Calculated properties

According to r2SCAN+U, FrNiTiOF₅ (Imma, orthorhombic) has a magnetic moment of 0.00 μB/atom. According to HSE, GeO (Imm2) has a calculated least direct gap of 3.34 eV and a calculated band gap with spin-orbit coupling of 3.16 eV. At the r²SCAN level, Hf8AgZn3 (P4/mmm) shows an electrons per atom (filled shells, Hf 5d) of 3.2, a band centre from the Fermi level (filled shells, Hf 5d) of -1.83 eV, an electrons per atom (filled shells, Ag 4d) of 9.7, a band centre from the Fermi level (filled shells, Ag 4d) of -5.52 eV, an electrons per atom (filled shells, Zn 3d) of 9.9 and a band centre from the Fermi level (filled shells, Zn 3d) of -7.44 eV. At the r²SCAN level, Ta₃Mo₃B₄ (Amm2, orthorhombic) shows a mean Bader charge (Ta) of 1.32 e, a mean Bader charge (Mo) of 0.31 e and a mean Bader charge (B) of -1.22 e. According to HSE, LaMg₂SnN (P4/mmm, tetragonal) has a calculated band gap of 0.00 eV. According to r²SCAN, Zr2TaAl2 (P4/mbm) has a sizes of spin moments (with spin-orbit coupling, Ta) of 0.45 μB. According to HSE, Cu₂B₂Se₃S (C2, monoclinic) has a calculated least direct gap of 2.36 eV and a calculated band gap with spin-orbit coupling of 2.35 eV. At the r²SCAN level, Mn2Ga2Ge (C2/m) shows a resistivity times mean free path along worst axis of 34.9 ×10⁻¹⁶ Ω m².